Simulation summary

At the GGA-PBEsol level, a neutral In monovacancy (VIn) (site 1 of 5) in In12SnBi3 (P4/mmm) (32-atom cell, from the pure elements) shows a ΔEf of 0.55 eV.
At the rev-vdW-DF2 level, a neutral Pd-on-La antisite defect (PdLa) (12-fold site) in La2Pd5Ge2 (P4/mmm) (36-atom cell, from the pure elements) (remark: doubtful: it includes the strain energy of another functional's geometry) shows a ΔEf of 2.65 eV.
According to r²SCAN+rVV10, a neutral Fe vacancy (site 3 of 4) in Fe4Co5Ni7 (P2/m) (32-atom cell, from the pure elements) (remark: doubtful: it includes the strain energy of another functional's geometry) has a ΔEf of 2.42 eV.
According to HSE06+D3(BJ), a neutral W-on-Mo antisite defect (WMo) in W3MoS8 (P-6m2) (48-atom cell, from the pure elements) (remark: doubtful: it includes the strain energy of another functional's geometry) has a ΔEf of 0.16 eV.
At the r²SCAN level, a neutral S interstitial (S_i) in Tl2Au4S3 (Pmmn) (36-atom cell, from the pure elements) shows a ΔEf of 0.86 eV.
At the r²SCAN+SOC level, a neutral As-on-Pt antisite defect (AsPt) in MgPtAs (F-43m) (48-atom cell, from the pure elements) (remark: doubtful) shows a ΔEf of 1.05 eV.
At the r²SCAN level, a neutral Cu vacancy in BaMgCu (P4/nmm) (24-atom cell, from the pure elements) shows a ΔEf of 0.26 eV.
According to GGA-PBEsol, a neutral Pt interstitial (Pt_i) in Y2PtN2 (I4/mmm) (25-atom cell, from the pure elements) has a ΔEf of 4.74 eV.
According to HSE, a neutral Zr monovacancy (VZr) (site 2 of 2) in Zr4SnC2Se (P-6m2) (32-atom cell, from the pure elements) (remark: doubtful: it includes the strain energy of another functional's geometry) has a ΔEf of 4.73 eV.
According to PET-MAD-S 1.6 (machine-learned potential), a neutral Ga monovacancy (VGa) in TiIrRhGa (I-4m2) (32-atom cell, from the pure elements) has a ΔEf of 2.42 eV.
At the GGA-PBEsol level, a neutral La monovacancy (VLa) (site 3 of 3) in La7Ir3 (P6_3mc) (40-atom cell, La-rich) shows a ΔEf of 1.99 eV.
According to r²SCAN, a neutral Ga-on-Hf antisite defect (GaHf) (4-fold site) in Hf6ZnGa2 (P-62m) (27-atom cell, from the pure elements) has a ΔEf of -0.31 eV.
At the r²SCAN level, a neutral interstitial H atom (H_i) in ZrRh8Sb2 (Immm) (33-atom cell, from the pure elements) shows a ΔEf of -0.44 eV.
According to MACE-MPA-0 (machine-learned potential), a neutral N monovacancy (VN) (site 1 of 4) in Hf5ZrN4O6 (Cm) (32-atom cell, from the pure elements) has a ΔEf of 4.26 eV.
According to r²SCAN, a neutral La-on-Au antisite in La3Rh7Au2 (C2/m) (36-atom cell, from the pure elements) has a ΔEf of -0.12 eV.
According to HSE06+D3(BJ), a neutral Se monovacancy (VSe) (site 1 of 5) in HfPt4Se10 (P-3m1) (45-atom cell, from the pure elements) (remark: doubtful: it includes the strain energy of another functional's geometry) has a ΔEf of 2.64 eV.
At the GGA-PBEsol level, a neutral Al-on-Ru antisite defect (AlRu) (site 2 of 3) in Ti2Ru3Ir3Al4 (Imm2) (24-atom cell, from the pure elements) shows a ΔEf of 1.48 eV.
According to HSE, a neutral Se-on-C antisite defect (SeC) in Hf4AlC2Se (P-6m2) (32-atom cell, from the pure elements) (remark: doubtful: it includes the strain energy of another functional's geometry) has a ΔEf of 2.26 eV.
At the HSE level, a neutral Fe monovacancy (VFe) (site 1 of 3) in Sr4Fe3IrSi4 (P-4m2) (24-atom cell, from the pure elements) (remark: doubtful: it includes the strain energy of another functional's geometry) shows a ΔEf of 0.27 eV.
At the HSE level, a neutral Cd interstitial in CdSn2S3 (Imm2) (30-atom cell, from the pure elements) (remark: doubtful: it includes the strain energy of another functional's geometry) shows a ΔEf of 1.24 eV.
At the BEEF-vdW level, a neutral Pb-on-Se antisite (site 3 of 3) in Pb3SnSe4 (Pmn21) (32-atom cell, from the pure elements) (remark: doubtful: it includes the strain energy of another functional's geometry) shows a ΔEf of 2.58 eV.
At the r²SCAN level, a neutral Pd-on-Mg antisite in MgFe2Pd9 (P4/mmm) (48-atom cell, from the pure elements) shows a ΔEf of 1.64 eV.
According to r²SCAN, a neutral Ni-on-Sn antisite (next to 7 Ni) in Ni7Sn8 (P2/m) (30-atom cell, Ni-rich) has a ΔEf of 1.26 eV.
According to MACE-MPA-0 (machine-learned potential), a neutral Mg monovacancy (VMg) in MgZnO2 (P6_3mc) (32-atom cell, from the pure elements) has a ΔEf of 7.03 eV.